Computed values

BaGeO3 in R-3 by GGA-PBEsol -> lowest optical phonon at the zone centre (negative if imaginary) 96.49 cm⁻¹, mean electronic relative permittivity 4.221, long-wavelength refractive index (mean over directions) 2.054, birefringence (extraordinary less ordinary index) -0.063; vs observed: BaGeO3 (hexagonal): refractive index 1.678 (at 589 nm, least principal value)
RbMgInBr6 in P312 by GGA-PBEsol -> volume 35 Å³/atom
HfZn3 in I4/mmm by GGA-PBEsol -> density of states within about 0.4 eV of the Fermi level 0.319 states/eV per atom, highest zone-centre vibration of the computed cell 214.7 cm⁻¹
HfZrN2 in R-3m by LDA -> calculated band gap 0.0 eV
PtPdNi2Si2 in P3m1 by GGA-PBEsol -> formation energy -0.5 eV/atom
Sr5N2S2 in C2/m by GGA-PBEsol (remark: doubtful) -> static dielectric constant 18
InAl2NAs2 in P3m1, (0001) biaxial strain, ε = +3% by GGA-PBEsol -> energy relative to the unstrained cell 17.82 meV/atom, mean in-plane stress, positive in tension 4.620 GPa
Zn4Se2STe in Pm by PET-OMat-S (machine-learned potential) -> bulk modulus 53 GPa
YRu2GeSi in I4mm, (001) biaxial strain, ε = +1% by GGA-PBEsol -> energy relative to the unstrained cell 2.617 meV/atom, mean in-plane stress, positive in tension 2.625 GPa
ScLaYAg in P4mm by LDA -> density of states within about 0.2 eV of the Fermi level 1.362 states/eV per atom
RbK3Na4S4 in I4mm, [100], [001] shear strain component = +5.4% by GGA-PBEsol -> lowest optical phonon at the zone centre (negative if imaginary) 68.27 cm⁻¹, mean electronic relative permittivity 3.623, long-wavelength refractive index (mean over directions) 1.903
Ti2RhNi in P4/mmm by HSE -> volume 14 Å³/atom